Computed values

Crystal	Symmetry	System	Functional	Result
Al3Ir(10-10)	P63/mmc, no. 194	slab: large	DFT (r2SCAN)	*CO adsorption energy ΔE from r2SCAN -0.40 eV
Cu3Si (tricopper silicide)	P63/mmc, no. 194	-	DFT (r2SCAN)	*CO adsorption energy ΔE from r2SCAN -0.64 eV
Mo2Ti2C3(3 1 -1)	C2/m, no. 12	-	DFT (r2SCAN)	*CO adsorption energy ΔE from r2SCAN -2.09 eV
Ru3TiO8(0 1 0)	Immm, no. 71	-	DFT (r2SCAN)	*CO adsorption energy ΔE from r2SCAN -1.434 eV
InNi2Tm2(0 1 0)	Cmmm, no. 65	-	DFT (r2SCAN)	*CO adsorption energy ΔE from r2SCAN -2.40 eV
Pd5Si2(1 1 1)	C2/c, no. 15	-	DFT (r2SCAN)	*CO adsorption energy ΔE from r2SCAN -1.363 eV
cubic Pt3Zr(1 1 1)	-	-	DFT (r2SCAN)	*CO adsorption energy ΔE from r2SCAN -1.784 eV
rock-salt HfC	Fm-3m	(100) surface	DFT (r2SCAN)	*CO adsorption energy ΔE from r2SCAN -1.36 eV
GaTiSi(0 1 0)	Cmcm, no. 63	-	DFT (r2SCAN)	*CO adsorption energy ΔE from r2SCAN -1.63 eV
GaCo4Mn3(0 0 1)	I4/mmm, no. 139	-	DFT (r2SCAN)	*CO adsorption energy ΔE from r2SCAN -2.25 eV; C adsorption energy (r2SCAN) 1.00 eV; atomic carbon adsorption energy minus CO adsorption energy from the r²SCAN meta-GGA 3.24 eV
α-tungsten silicide(1 1 0)	-	-	DFT (r2SCAN)	*CO adsorption energy ΔE from r2SCAN -2.203 eV